Calculated properties

- Mo₂VTiN₄ (space group P6̄m2, no. 187): PBEsol+DMFT largest lasting moment of a d shell in the paramagnet 0.139 μB, largest instantaneous moment of a d shell 1.680 μB, mass enhancement of the quasiparticles 1.169
- InTi₃, (101̄0)-oriented film, ≈10 Å thick, In → Al substitution at the outermost In sites: PBEsol+DMFT largest lasting moment of a d shell in the paramagnet 0.631 μB, largest instantaneous moment of a d shell 1.794 μB, mass enhancement of the quasiparticles 1.370
- manganese aluminum (MnAl) (space group Pm3̄m, no. 221): PBEsol+DMFT largest lasting moment of a d shell in the paramagnet 2.502 μB, largest instantaneous moment of a d shell 2.923 μB
- AgCoMo₆ (space group Pm3̄, no. 200), neutral Ag_Co defect, calculated in a cell of 32 atoms: PBEsol+DMFT largest lasting moment of a d shell in the paramagnet 0.457 μB, largest instantaneous moment of a d shell 1.774 μB